Computed values

* Fm-3m KCl(110) on P63/m Ba4Ta2O9(0001), fit 2: r2SCAN+rVV10 with HSE06 band edges valence offset (film less substrate) -1.48 eV, conduction offset (film less substrate) -0.482 eV
* KF(100)/triclinic HfZrO4(001) [baddeleyite (001)]: r2SCAN+rVV10 with HSE06 band edges valence offset (film less substrate) -2.22 eV, conduction offset (film less substrate) 0.808 eV
* NaBr(100)/AlSb(110): r2SCAN+rVV10 with HSE06 band edges valence offset (film less substrate) -3.14 eV, conduction offset (film less substrate) 0.642 eV
* ZnSe(110)/KNbO3(100), lattice match 4: r2SCAN+rVV10 with HSE06 band edges valence offset (film less substrate) 2.20 eV, conduction offset (film less substrate) 1.25 eV
* InGaN2(010) [wurtzite (10-10)]/BiO2(100): r2SCAN+rVV10 with HSE06 band edges valence offset (film less substrate) 1.01 eV, conduction offset (film less substrate) 0.292 eV
* cubic ZnS(110)/La2Hf2O7(110): r2SCAN+rVV10 with HSE06 band edges valence offset (film less substrate) 1.39 eV, conduction offset (film less substrate) -1.11 eV
* trigonal SiO2(10-10)/rhombohedral LaAlO3(0001): r2SCAN+rVV10 with HSE06 band edges valence offset (film less substrate) -1.46 eV, conduction offset (film less substrate) 1.16 eV; vs lab value: the interface of SiO2 with LaAlO3: valence band offset = 2.5 eV (LaAlO3's edge is the higher)
* RbCl(100)/BaS(100), lattice match 2: r2SCAN+rVV10 with HSE06 band edges valence offset (film less substrate) -1.91 eV, conduction offset (film less substrate) 1.32 eV
* hexagonal GaN(10-10)/ZnSiN2(100): r2SCAN+rVV10 with HSE06 band edges valence offset (film less substrate) 0.526 eV, conduction offset (film less substrate) -1.15 eV
* cubic ZnS(111)B/hexagonal Si3N4(0001), lattice match 2: r2SCAN+rVV10 with HSE06 band edges valence offset (film less substrate) -0.570 eV, conduction offset (film less substrate) -2.96 eV
* CsF(100)/CaPtF6(11-20): r2SCAN+rVV10 with HSE06 band edges valence offset (film less substrate) 1.58 eV, conduction offset (film less substrate) 4.28 eV
* DyCl3(010)/InGaZnO4(11-20): r2SCAN+rVV10 with HSE06 band edges (remark: 4f levels left out) valence offset (film less substrate) -1.55 eV, conduction offset (film less substrate) 0.250 eV
* NaCl(110)/SnS2(0001): r2SCAN+rVV10 with HSE06 band edges valence offset (film less substrate) -0.321 eV, conduction offset (film less substrate) 4.08 eV
* P4/nmm PbClF(001) on R-3m KErS2(0001): r2SCAN+rVV10 with HSE06 band edges (remark: 4f levels left out) valence offset (film less substrate) -4.26 eV, conduction offset (film less substrate) -3.17 eV
* cubic SrZrO3(110)/GaAs(110): r2SCAN+rVV10 with HSE06 band edges valence offset (film less substrate) -3.16 eV, conduction offset (film less substrate) 0.384 eV
* AlP(110)/triclinic HfZrO4(001) [baddeleyite (001)]: r2SCAN+rVV10 with HSE06 band edges valence offset (film less substrate) 2.04 eV, conduction offset (film less substrate) -1.07 eV